Simulation summary

Compound	Symmetry	System	Functional	Result
Al1 Ga1 Sb2	No. 115	Na-on-Al substitution, chemically ordered alloy	r2SCAN+rVV10	Bader charge on Na for defect charge state q = 0 0.78 e; Bader charge on Na for defect charge state q = -1 0.76 e; Bader charge on Na for defect charge state q = -2 0.76 e
Al1 Ga3 P4	No. 215	Na at an interstitial site, chemically ordered alloy	DFT-r2SCAN	Bader charge on Na for defect charge state q = +1 0.79 e
GaAl3P4	P-43m	interstitial Na, an ordered alloy	DFT-r2SCAN	Bader charge on Na for defect charge state q = +1 0.78 e